We ran r2SCAN+D3(BJ)-ATM on neutral V_Se (site 4 of 6) in HfPt₃S₂Se₆ (#8) (vs. pure elements, 24 atoms/cell) (remark: doubtful: it includes the strain energy of another functional's geometry) and found that its formation enthalpy is 2.16 eV.
When K₂Al₂As₂O (#2) is calculated with HSE06 (remark: doubtful), the directionally averaged hole effective mass (harmonic mean) is 0.442 m0.
We ran optB88-vdW on neutral V_C (next to 6 Hf) in Hf₅ZrC₃N₃ (#38) (vs. pure elements, 24 atoms/cell) (remark: doubtful: it includes the strain energy of another functional's geometry) and found that its formation enthalpy is 2.22 eV.
We ran PBEsol+U on Cs2InCrI6 (Fm-3m) (remark: not the ground state) and found that its highest spin moment of any atom is 3.386 μB.